Simulation summary

Calculations on Ge1 O4 Ti1 (P21/c, monoclinic) with DFT-r2SCAN yield a volume of 9.9 Å³/atom.

With DFT-r2SCAN, we obtain for Cr1 Mo3 Ru2 (R-3m, rhombohedral) (-2.4% isotropic strain within the (11-20) plane) a lattice constant c of 11.65 Å, a density of 10.54 g/cm³, a mean distance to the nearest neighbour of 2.544 Å, a shortest distance from Cr to its first shell of neighbours of 2.406 Å, a longest distance from Cr to its first shell of neighbours of 2.436 Å and a strain normal to the (11-20) plane of 2.204 %.

With r²SCAN+rVV10, we obtain for Au1 Ga1 O2 (R-3m, rhombohedral) a volume of 11.9 Å³/atom.

Calculations on Al2 Ca1 Ni3 (P6/mmm, hexagonal) (at p = 8 GPa) with PBEsol+DMFT yield a largest lasting moment of a d shell in the paramagnet of 0.000 μB, a largest instantaneous moment of a d shell of 0.932 μB and a mass enhancement of the quasiparticles of 1.142.

With SevenNet-0 (machine-learned potential), we obtain for C1 N2 Nb2 Ta2 (Imm2, orthorhombic) a bulk modulus of 252 GPa.

Calculations on S1 Se2 Te3 Zn6 (P1, triclinic) with DFT-PBEsol yield a density of 5.466 g/cm³, a mean distance to the nearest neighbour of 2.437 Å, a lattice constant a of 7.100 Å, a lattice constant b of 7.101 Å, a lattice constant c of 7.109 Å and a mean distance from Te to its 4 nearest neighbours of 2.606 Å.

Calculations on Bi2 O6 Sn1 Sr1 (R3, rhombohedral) (at p = 4 GPa) with DFT (LDA) yield a mean electronic relative permittivity of 5.642, a long-wavelength refractive index (mean over directions) of 2.375 and a birefringence (extraordinary less ordinary index) of -0.102.

With DFT-HSE06, we obtain for B4 Nb1 (C2/m, monoclinic) a volume of 9.0 Å³/atom.

With DFT-PBEsol, we obtain for KHg2AlS4 (I222) (at 1.5 GPa) a calculated smallest direct gap of 1.644 eV.

With DFT (LDA), we obtain for Rb2AuInBr4 (P2/m) a mean electron mass of 1.21 m_e.

Calculations on Hf3 O8 Zr1 (P-43m, cubic) with DFT-r2SCAN yield an energy of formation of -3.84 eV/atom.

Calculations on C2 Ti1 W1 (R-3m, rhombohedral) with DFT (LDA) yield a volume of 9.9 Å³/atom.

With DFT-r2SCAN, we obtain for MgSO4 (I-4) a lowest optical phonon at the zone centre (negative if imaginary) of 87.63 cm⁻¹.

Calculations on Mg1 Ru1 Zn1 (Imma, orthorhombic) with DFT-PBEsol yield a longitudinal speed of sound in a polycrystal of 5.542 km/s, a transverse speed of sound in a polycrystal of 2.947 km/s and an elastic Debye temperature of 393.1 K.

Calculations on Ag2 Cl4 Zn1 (I-42m, tetragonal) with PET-OMat-S+D3(BJ) (machine-learned potential) (remark: doubtful: it relaxed to a cell whose proportions differ from the given one's by over 8%) yield an energy of formation of -0.90 eV/atom.

Calculations on Ge1 Te2 (Pbcn, orthorhombic) ([100]–[001] shear strain: +4.5%) with DFT-r2SCAN (remark: without LO-TO splitting) yield a top optical phonon of 163 cm-1.